DFT results

r2SCAN run on Mg2Pd3Sb(0001) surface (P-3m1) finished: work function φ = 4.7 eV
r2SCAN run on Nb4Ru(01-12) surface (R-3m) finished: work function φ = 3.6 eV